Calculated properties

Within rMS-RPBEl, As substituting for Mo in BaMoO4 (C2/c) (1 in 4) is found to have a total spin magnetic moment of the cell of 1 Bohr magnetons and a maximum site-projected spin moment of 0.200 Bohr magnetons.
Arsenic on the selenium site (As_Se) (site 2 of 2) in triclinic Se3 Tl2 (P-1, triclinic) (1 out of 18) was studied in DD-RSH-CAM, where its total spin magnetic moment of the cell equals 0.995 Bohr magnetons and its maximum site-projected spin moment equals 0.257 Bohr magnetons.
Tin on the phosphorus site (Sn_P) in tetragonal As2 Cs1 Mg4 P1 (P4/mmm, tetragonal) (1 out of 4) was studied in PBEsol, where its total spin magnetic moment of the cell equals 0.920 Bohr magnetons and its maximum site-projected spin moment equals 0.156 Bohr magnetons.
Hafnium on the magnesium site (Hf_Mg) in cubic spinel MgV2O4 (1 out of 4) was studied in HSEsol (remark: not the ground state), where its total spin magnetic moment of the cell equals 18 Bohr magnetons and its maximum site-projected spin moment equals 2.274 Bohr magnetons.
Iridium on the tantalum site (Ir_Ta) in wolframite-type GaTaO4 (P2/c, monoclinic) (1 out of 4) was studied in optB88-vdW, where its total spin magnetic moment of the cell equals 2 Bohr magnetons and its maximum site-projected spin moment equals 1.039 Bohr magnetons.
Within PBEsol, O substituting for F in KAgF4 (I4/mcm) (3.12% O) is found to have a total spin magnetic moment of the cell of 1 Bohr magnetons and a maximum site-projected spin moment of 0.773 Bohr magnetons.
Cr substituting for Ag in delafossite AgAlO2 (R-3m) (25% Cr) was studied in AM05, where its total spin magnetic moment of the cell equals 4.991 Bohr magnetons and its maximum site-projected spin moment equals 3.590 Bohr magnetons.
Within PBEsol+SOC, arsenic on the oxygen site (As_O) in NaCl-type SrO (1 out of 16) (remark: doubtful) is found to have a total spin magnetic moment of the cell of 0.980 Bohr magnetons.
Within HSE06+D3(BJ), scandium on the tantalum site (Sc_Ta) in hexagonal Mo1 Nb2 S8 Ta1 (P-6m2, hexagonal) (1 out of 4) (remark: doubtful) is found to have a total spin magnetic moment of the cell of 7.692 Bohr magnetons.
A neutral vacancy on the barium sublattice (V_Ba) in monoclinic Ba2 Cl2 O2 Zn1 (C2/m, monoclinic) (supercell of 28 atoms) was studied in r2SCAN, where its total spin magnetic moment of the cell equals 2 Bohr magnetons and its maximum site-projected spin moment equals 0.618 Bohr magnetons.
A neutral Ag vacancy in K3Ag3Sb2 (R-3m) (32-atom cell) was studied in LDA (remark: doubtful), where its total spin magnetic moment of the cell equals 0.000 Bohr magnetons and its maximum site-projected spin moment equals 0.000 Bohr magnetons.
Selenium on the silver site (Se_Ag) in monoclinic Ag1 C1 N1 O1 (P21/m, monoclinic) (1 out of 8) was studied in r2SCAN, where its total spin magnetic moment of the cell equals 1 Bohr magnetons and its maximum site-projected spin moment equals 0.334 Bohr magnetons.
Tin on the iron site (Sn_Fe) in monoclinic Fe1 Na1 O2 (Pc, monoclinic) (1 out of 8) was studied in r2SCAN, where its total spin magnetic moment of the cell equals 4 Bohr magnetons and its maximum site-projected spin moment equals 3.685 Bohr magnetons.
Within PBEsol, neutral antisite scandium on the iron sublattice (Sc_Fe) in orthorhombic Bi1 Fe2 O6 Sc1 (Amm2, orthorhombic) (supercell of 30 atoms) (remark: not the ground state) is found to have a total spin magnetic moment of the cell of 25 Bohr magnetons and a maximum site-projected spin moment of 3.637 Bohr magnetons.
Within PBEsol, a neutral vacancy on the beryllium sublattice (V_Be) in tetragonal Be1 N2 O1 Sr3 (P4/mmm, tetragonal) (supercell of 28 atoms) (remark: doubtful: the moment doesn't fit the electron count, so bands are partly filled on this k-mesh) is found to have a total spin magnetic moment of the cell of 1.556 Bohr magnetons and a maximum site-projected spin moment of 0.641 Bohr magnetons.
Within LDA, manganese on the iron site (Mn_Fe) (site 1 of 3) in rhombohedral Al2 Fe3 W2 (R3m, rhombohedral) (1 out of 12) (remark: doubtful) is found to have a total spin magnetic moment of the cell of 0.319 Bohr magnetons and a maximum site-projected spin moment of 0.085 Bohr magnetons.
Hydrogen on the oxygen site (H_O) in scheelite-type YVO4 (x_H = 6.25%) was studied in r2SCAN+D3(BJ)-ATM, where its total spin magnetic moment of the cell equals 1 Bohr magnetons and its maximum site-projected spin moment equals 0.748 Bohr magnetons.
A neutral vacancy on the bromine sublattice (v_Br) in trigonal Br6 Li1 Rb2 V1 (P-3m1, trigonal) (supercell of 30 atoms) was studied in HISS, where its total spin magnetic moment of the cell equals 7 Bohr magnetons and its maximum site-projected spin moment equals 2.676 Bohr magnetons.
Within r2SCAN+rVV10, oxygen on the nitrogen site (O_N) in rhombohedral As3 H4 Mn1 N1 S6 (R3, rhombohedral) (1 out of 4) is found to have a total spin magnetic moment of the cell of 19 Bohr magnetons and a maximum site-projected spin moment of 4.405 Bohr magnetons.
The neutral gallium self-interstitial (Ga_i) in trigonal Al3 As5 Ga5 P3 (P3m1, trigonal) (supercell of 48 atoms) was studied in r2SCAN (remark: doubtful), where its total spin magnetic moment of the cell equals 0.370 Bohr magnetons and its maximum site-projected spin moment equals 0.029 Bohr magnetons.
Within r2SCAN+D4, Se substituting for Cl in N5S5Cl (C2/c) (1 in 4) is found to have a total spin magnetic moment of the cell of 1 Bohr magnetons and a maximum site-projected spin moment of 0.595 Bohr magnetons.
Within r2SCAN+D3(BJ), a neutral vacancy on the iridium sublattice (V_Ir) in rhombohedral Al1 F6 Ir1 (R-3, rhombohedral) (supercell of 32 atoms) is found to have a total spin magnetic moment of the cell of 3 Bohr magnetons and a maximum site-projected spin moment of 0.544 Bohr magnetons.
Within HSE06+D3(BJ), the neutral tantalum self-interstitial (Ta_i) in hexagonal Mo2 S8 Ta1 V1 (P-6m2, hexagonal) (supercell of 36 atoms) is found to have a total spin magnetic moment of the cell of 5.085 Bohr magnetons and a maximum site-projected spin moment of 1.210 Bohr magnetons.
Phosphorus on the selenium site (P_Se) (site 1 of 3) in trigonal S7 Se3 Sn4 Zr1 (P3m1, trigonal) (1 out of 9) was studied in r2SCAN (remark: doubtful: the moment doesn't fit the electron count, so bands are partly filled on this k-mesh), where its total spin magnetic moment of the cell equals 0.743 Bohr magnetons and its maximum site-projected spin moment equals 0.216 Bohr magnetons.